Calculated properties

## slab model of the antipolar orthorhombic Pbca HfO2 (010) surface (free-standing, 6 cation layers), orientation given for a 10.0 × 5.2 × 5.0 Å bulk cell, each surface carrying 5 adsorbed H2O per 50 Å²
r2SCAN+rVV10 results
remark: not checked against measurements; some molecules are loosely bound and turn easily; sensitive to the arrangement of H
abs(E_vac(top face) − E_vac(bottom face)): 0.00 eV
change in ionization potential relative to the bare film (from the bulk VBM, averaged over both surfaces): -3.34 eV

## t-ZrO2 (100) slab in vacuum (P42/nmc, 8 cation layers), orientation given for a 3.6 × 3.6 × 5.2 Å bulk cell, each surface carrying 2 adsorbed H2O per 37 Å²
LDA on r2SCAN+rVV10 geometries results
remark: not checked against measurements; sensitive to the arrangement of H
abs(E_vac(top face) − E_vac(bottom face)): 0.00 eV

## free-standing (001)-oriented anatase TiO2 film (I41/amd, 6 cation layers thick), (2×2) surface cell of 57 Å², 1 NH3 adsorbed per side
LDA on r2SCAN+rVV10 geometries results
remark: not checked against measurements; sensitive to the arrangement of H
abs(E_vac(top face) − E_vac(bottom face)): 0.00 eV

## t-Hf0.5Zr0.5O2 (001) slab in vacuum (P42/nmc, 6 cation layers), Miller indices referred to a 3.6 × 3.6 × 5.2 Å cell, alternating Hf and Zr planes, 1 H2O adsorbed per 26 Å² cell on each surface
r2SCAN on r2SCAN+rVV10 geometries results
remark: not checked against measurements; the film left that phase as it relaxed, and what it became depends on the search; sensitive to the arrangement of H
abs(E_vac(top face) − E_vac(bottom face)): 0.20 eV

## substrate-free alpha-Al2O3 film (R-3c corundum) with (10-10) orientation and 12 layers of cations, orientation given for a 4.8 × 4.8 × 13.0 Å bulk cell, each surface carrying 9 adsorbed H2O per 62 Å²
r2SCAN on r2SCAN+rVV10 geometries results
remark: not checked against measurements; some molecules are loosely bound and turn easily; sensitive to the arrangement of H
abs(E_vac(top face) − E_vac(bottom face)): 0.01 eV